crystal; symmetry; theory; absorption of a small sphere in water (400 to 700 nm) [μm²/μm³]; absorption of a small sphere in water (700 to 1350 nm) [μm²/μm³]
tetragonal ZnIrNiHf; No. 119; r2SCAN meta-GGA; 15; 4.3
hexagonal NiSmAs; No. 187; r2SCAN meta-GGA; 19; 5.5
orthorhombic Zn8CuPt4; No. 25; r2SCAN meta-GGA; 18; 4.8
orthorhombic GaMgLa; No. 62; r2SCAN meta-GGA; 14; 3.5
orthorhombic CuLaCaSi3; No. 69; r2SCAN meta-GGA; 13; 5.5
LaAu2InGe; P4/nmm; r2SCAN meta-GGA; 16; 7.2
rhombohedral Pt6Ca3SiB2; No. 166; r2SCAN meta-GGA; 22; 5.7
trigonal Sc3Sb2S; No. 164; r2SCAN meta-GGA; 16; 7.0
monoclinic ordered NiGe0.75Si0.25; No. 6; r2SCAN meta-GGA; 14; 5.9
tetragonal NiNb4Ge; No. 124; r2SCAN meta-GGA; 11; 3.4
tetragonal Co2YAs2; No. 129; r2SCAN meta-GGA; 16; 7.5
orthorhombic IrLaSi2; No. 63; r2SCAN meta-GGA; 19; 7.6